Within r2SCAN+rVV10, polar Pca2₁ Hf₀.₅Zr₀.₅O₂ with cation-site Y and anion-site F fractions of 3.12% and 1.56% respectively (stress-free, one quasi-random Zr16Hf15YO63F cell, uniform polarization reversal with oxygen crossing the cation planes, through Pbcm) is found to have an average relative displacement of anions and cations on polarization reversal of 0.699 angstrom and an anion effective charge Z_eff averaged over its displacement of -2.00 e.
Within r2SCAN+rVV10, an isolated Ni adatom on Mo(110) with a 0.5 ML (2×1) overlayer of O occupying threefold hollow sites (including any reaction with the surface) (remark: this method missed its lab check; it reacts with the surface, and a lower structure may well be missing) is found to have a −E_ads, relative to the free atom (positive for stable adsorption) of 3.62 eV.
A Zn atom (bonded to 4 O and 1 H; to 4 O without the defect; 1.81 Å from the defect) at interstitial H (charge -1; as H on metal; nearest metals Ga at 1.8 Å, Zn at 1.8 Å, Zn at 2.8 Å, In at 2.9 Å and Ga at 3.1 Å) in amorphous mixed oxide of indium, gallium and zinc in the atomic proportions 1:3:2 was studied in r2SCAN meta-GGA (remark: such values missed their lab check; a learned potential made the glass; usually not the lowest form at this charge), where its QCC C_Q for Zn-67 equals -9.1 MHz and its EFG asymmetry parameter η equals 0.10.
The (5 5 -1) surface of Rh (Fm-3m) (unreconstructed, vicinal to (110)) was studied in r2SCAN+rVV10 on rescaled PBEsol geometries (remark: not checked against measurements; run without spin, though a magnetic state lies lower), where its specific surface energy equals 3.0 J/m².
Sn on In's site next to a vacancy of In in zinc-blende InP (F-43m) (charge -2, atom: P with 3 In at 2.52 to 2.53 Å, 2.2 Å from the defect) was studied in HSE06 ΔSCF on r2SCAN geometries (remark: such values missed their lab check, which had only other elements; one k-point can split like atoms by about 0.3 eV), where its ΔE_B(P 2p) relative to the perfect crystal equals -1.08 eV.
Sc on Hf's site next to a vacancy of O in HfZrO4 (Pc) (polar orthorhombic phase, Hf and Zr in alternate (001) planes, charge +2, spin 1/2, on the O site with 2 Hf and 1 Zr at a mean 2.11 Å, about C1 symmetry, nucleus: Zr with 7 O at 2.09 to 2.22 Å, 2.17 Å from the atom with the most spin) was studied in PBEsol on HSE06 geometries (remark: the isotropic part lacks core polarization), where its ⁹¹Zr anisotropic hyperfine coupling constant b (A∥ = a + 2b) equals 0.36 MHz.
Mo_Sr in cubic O₃SrTi (Pm-3m) (in the growth that favours it most, with chemical potentials relative to the elements of 0 eV for Mo and -3.96 eV for Sr) was studied in r2SCAN with HSE06 band edges (remark: not checked against measurements), where its defect formation energy ΔH_D,q (q = +1, E_F = E_V) equals -0.79 eV.
SiHMe3 adsorbed on amorphous HfO2 with 6.7 F per nm² (coverage 0.84 per nm², intact) was studied in ωB97M-V//r2SCAN+rVV10 (remark: not checked against measurements; one small patch, and a learned potential made the glass; the surface is metastable, as it has a lower form), where its E_ads (negative for stable adsorption) equals -0.91 eV.
Within HSE06 on r2SCAN geometries, an O atom (bonded to 2 Ga and 1 Zn; 3.09 Å from the defect) at an O vacancy (charge 0; the missing O was bonded to 3 Ga; nearest metals Ga at 1.5 Å, Ga at 1.9 Å, Ga at 2.1 Å, Zn at 3.2 Å and Zn at 3.6 Å) in a-GaZnO (Ga:Zn = 1:1) (remark: such values missed their lab check; a learned potential made the glass; includes a lasting rearrangement of the glass) is found to have a ¹⁷O C_Q of 5.88 MHz.
Within r2SCAN on r2SCAN+rVV10 geometries, a free-standing (001) slab of polar orthorhombic (Pca21) Hf₀.₅Zr₀.₅O₂ with 6 cation layers (polar axis c, Hf and Zr in alternate planes, 1×2 cell, with 2 × (OH⁻ added on the positive face and H⁺ added on the negative face), doped with 2 Nd for Hf and 1 O vacancy per 53 Å² cell, dopants in the middle layers) (remark: not checked against measurements; the doped film is only metastable; includes a rearrangement of a face; sensitive to the arrangement of H; its sign can depend on which middle layer the dopants took) is found to have a change in the vacuum level difference across the slab relative to the undoped slab (positively polarised face minus negatively polarised face) of -1.17 eV.
Ca on Al's site next to Li on Al's site in wurtzite AlN (P63mc) (charge -2, spin 1/2, about Cs symmetry, nucleus: Al with 4 N at 1.88 to 1.91 Å, 3.21 Å from the atom with the most spin) was studied in DD-PBE0 on HSE06 geometries, where its e²qQ/h of ²⁷Al equals 2.50 MHz and its spin density integrated over the atom's Voronoi cell equals -0.001 electrons.
atomic H on PF₃-precovered (3.3 nm⁻²) Al/Co-terminated CoAl(110) (0.91 nm² cell) was studied in rev-vdW-DF2 (remark: this method missed its lab check on clean surfaces), where its formation energy with H₂(g) as the reference state equals -0.75 eV and its shift in adsorption energy vs. the clean surface (positive if weaker) equals -0.01 eV.
Al(N(CH3)2)3 adsorbed on Al-terminated D023-ZrAl3(110) was studied in detailed balance with unit sticking on rev-vdW-DF2 (remark: this method missed its lab check on binding energies), where its log₁₀ of the desorption rate coefficient in s⁻¹ at 200 °C equals -10.4, its log₁₀ of the desorption rate coefficient in s⁻¹ at 300 °C equals -5.2 and its log₁₀ of the desorption rate coefficient in s⁻¹ at 400 °C equals -1.5.
Within DD-r2SCAN, vanadium (V, which isn't a vacancy) on Al's site in rhombohedral LaAlO3 (R-3c) (in its lowest form at each charge) (remark: rough, as the host's stress is far from linear; not checked against measurements) is found to have an algebraically smallest eigenvalue of P_ij, the elastic dipole tensor, in the +2 charge state with E_F at the valence-band edge (positive if the crystal expands) of 2.9 eV, an elastic dipole P_mid (intermediate eigenvalue, positive for outward expansion of the crystal), charge +2, E_F = VBM of 2.9 eV and a largest eigenvalue of the defect force-dipole tensor at charge +2, with the Fermi level at the valence band edge (positive when the defect expands the lattice) of 3.2 eV.
Within LAK ΔSCF on r2SCAN geometries, an O atom (neighbours Ga at 1.82 Å (which has 4 O), Zn at 1.95 Å (4 O), Zn at 1.96 Å (4 O)) in a-GaZnO (Ga:Zn = 1:2) (defect-free, quenched sample 5) (remark: not checked against measurements; a learned potential made the glass) is found to have an O 1s core-level shift (CLS) from the mean O binding energy in the pristine film of 0.08 eV.
intermediate 1 in the scission of the Mo-O bond of MoO₃ (cluster model MoO₂(OH)-OMoO₂OH) by H₃PO₄ in an aqueous medium (no further explicit waters, etchant at 1 mol/L, a path on which the metal first binds the new group; at this point: with the bond whole and a new group other than water on the metal) was studied in ωB97M-V/SMD//B3LYP-D4, where its bond order (Wiberg) of the Mo–O linkage to the departing fragment equals 0.71, its IAO charge on the central Mo atom equals 1.93 e and its partial charge on the leaving oxygen from intrinsic atomic orbital analysis equals -0.78 e.
a single silver atom on the (111) face of gold was studied in r2SCAN+rVV10, where its nearest-neighbor Au distance at the lowest-energy site equals 2.71 angstrom, its perpendicular height over the clean surface's highest atom, in the most favorable site equals 2.05 angstrom, its Bader charge at the lowest-energy site equals 0.26 e, its adatom local spin magnetic moment, magnitude, by Hirshfeld analysis at the energetically most favorable site equals 0.00 μB and its E_hcp − E_fcc equals 0.015 eV.
Within HSE06-D3//r2SCAN+rVV10, adsorbed GeH₄ on rutile TiO₂(110) after chlorination to 2.6 terminal plus 2.6 bridging Cl per nm² (coverage 0.87 per nm², reacted: split into GeH2 (on Cl and O) and H2 (unbound), 2 Ge-H bonds opened and 1 H-H bond formed) (remark: not checked against measurements; depends on the slab's thickness; other products may be lower) is found to have an E_ads for reactive adsorption from the gas phase (negative if exothermic) of -0.37 eV.
Within r2SCAN+rVV10, polar orthorhombic (Pca21) HfO2 with Ca on 3.12% of the cation sites and W on 3.12% of the cation sites (stress-free, one quasi-random Hf30CaWO64 cell, uniform polarization reversal through the tetragonal structure) (remark: this method missed its lab check; probably an upper bound; real films switch at far lower fields) is found to have an E_c (intrinsic, max. path slope, forward) of 15.5 MV/cm and an E_c (intrinsic, max. path slope, backward) of 14.0 MV/cm.
Antisite disorder in CoSi (P2₁3) (long-range order parameter 0.75, where 1 is ordered and 0 random, begun with parallel moments) was studied in LDA on PBEsol geometries, where its average local moment magnitude equals 0.06 μB and its maximum absolute atomic magnetic moment equals 1.16 μB.
Within RPBE//rev-vdW-DF2, the reaction (CH₃)₃CNH₂* + O* → CH₃C(CH₂)(CH₃)NH₂* + OH* on Ru(0001) precovered with 9.8 O per nm² (1.02 nm² cell) is found to have a transition-state energy relative to the separately adsorbed reactants of 2.13 eV and a transition-state destabilization relative to the clean surface, both energies referenced to the gas (positive = less stable) of 1.26 eV.
Within DFT (PBEsol), adsorbed atomic C on the (110) surface of W (Im-3m) (unreconstructed, with the step along [1-11], on the vicinal (5 4 -1) surface with terraces 11.6 Å wide, one C per 8.2 Å of step, with C at the step, bonded to 1 W of the step's edge and 2 W of the terrace) (remark: not checked against measurements) is found to have an energy relative to the most stable terrace site of 0.27 eV.
gaseous RuO2 (name: ruthenium dioxide) was studied in binary-encounter-Bethe (BEB) theory on G0W0 levels//ωB97X-D3(BJ) (remark: not checked against measurements), where its electron-impact ionization rate constant (Maxwellian EEDF, T_e = 2 eV) equals 2e-16 m³/s, its electron-impact ionization rate constant (Maxwellian EEDF, T_e = 3 eV) equals 1.7e-15 m³/s, its electron-impact ionization rate constant (Maxwellian EEDF, T_e = 5 eV) equals 1.1e-14 m³/s and its electron-impact ionization rate constant (Maxwellian EEDF, T_e = 10 eV) equals 5.8e-14 m³/s.
Within HSE06 hybrid DFT, the Y_Zr-Y_Zr associate in monoclinic O₂Zr (in its lowest form at each charge) (remark: not checked against measurements) is found to have a lowest principal value of the force dipole tensor at defect charge q = 0 (positive when it dilates the crystal) of 7.6 eV, an intermediate eigenvalue of the elastic dipole tensor in charge state 0 (positive for lattice expansion) of 17.6 eV and a highest principal component of the elastic dipole tensor, P_max (charge state 0, positive for expansion of the host) of 24.5 eV.
A Zn atom (bonded to 4 O at 1.95 to 2.02 Å) in a-GaZnO (Ga:Zn = 5:1) (defect-free, quenched sample 8) was studied in r2SCAN meta-GGA (remark: such values missed their lab check; a learned potential made the glass), where its QCC C_Q for Zn-67 equals -9.0 MHz and its EFG asymmetry parameter η equals 0.76.
Within r2SCAN+rVV10, the reaction Si-N + HCl → Si-Cl + H-N of one molecule with one Si-N bond in Si₄O₅N₂ with an amorphous structure (at the bond with the lowest transition state found) (remark: barely checked against measurements; a learned potential made the glass; probably about 0.2 eV too low, to judge by coupled cluster on molecules; the attacked bond doesn't fully break) is found to have an E_a (from the molecule's lowest state next to the bond) of 0.04 eV.
A Ge atom (bonded to 1 Si at 2.40 Å and 2 Ge at 2.44 to 2.59 Å; 2.1 Å from the defect's centre; 2.1 Å into the Si0.5Ge0.5 from the interface) at a Si vacancy (charge 0; 0.7 Å into the Si0.5Ge0.5 from the interface) in a stack of coherently strained Si₀.₅Ge₀.₅ on (001) silicon was studied in HSE06 hybrid DFT (remark: one small model of the interface), where its ground-state intrinsic atomic orbital (IAO) charge on the germanium atom equals -0.04 e.
A Zn atom (bonded to 4 O; 2.97 Å from the defect) at interstitial H (charge +1; as a hydroxyl; nearest metals Zn at 2.4 Å, Zn at 2.4 Å, Zn at 2.5 Å, Ga at 2.6 Å and Zn at 2.6 Å) in amorphous mixed oxide of indium, gallium and zinc in the atomic proportions 1:3:6 was studied in HSE06 on r2SCAN geometries (remark: such values missed their lab check; a learned potential made the glass), where its QCC C_Q for Zn-67 equals -14.9 MHz.
Within r2SCAN+rVV10, a single H adatom on bare TiC(100) (remark: this method missed its lab check on barriers) is found to have a hopping barrier along the easiest diffusion direction of 1.073 eV.
Within HSE06 hybrid DFT, the F_O defect in a-In-Zn-O (In/Zn = 1/5) (at an O site originally bonded to Zn at 2.00 Å, Zn at 2.11 Å, In at 2.15 Å, In at 2.21 Å) (remark: a learned potential made the glass; not checked against measurements; one site in one model) is found to have a Fermi level, counted upwards from the conduction band minimum, at which the ion takes two electrons and parts into a neutral O vacancy and a distant ion (charge +1) of 0.68 eV.
Within TASK on r2SCAN geometries, In2O3 (Ia-3) with Bi on 1.56% of the In sites (4.8×10²⁰ cm⁻³) (periodic array of neutral dopants, site beside 6 O, at the undoped r2SCAN lattice, site symmetry -3, no spin-orbit coupling) (remark: not checked against measurements; another form is close in energy, and other methods may prefer it) is found to have a relative conduction band velocity at E_F assuming one electron per dopant (doped over undoped, with the dopant-array band-folding correction) of 0.96, a spectral weight of the unfolded conduction band at the hypothetical E_F for n = N_dopant of 92 %, a Bi contribution to the conduction band at the energy reached by filling it with one electron per dopant of 0.9 % and a fraction of the conduction band on the replaced host atom prior to doping, at the filling level for one electron per dopant of 0.9 %.
adsorbed Al(CH₂CHCH₂)(N(CH₃)₂)2 on Ni₂Al₃(10-11) with Al termination was studied in rev-vdW-DF2, where its nearest-neighbour distance from adsorbate Al to surface Al equals 2.77 angstrom, its d_min(C–Al), adsorbate C to surface Al equals 2.02 angstrom, its d_min(N–Al), adsorbate N to surface Al equals 2.06 angstrom, its Al-C bond length of the adsorbed species equals 1.96 angstrom, its maximum C–C bond distance in the adsorbate equals 1.56 angstrom and its longest Al-N bond length in the adsorbate equals 1.98 angstrom.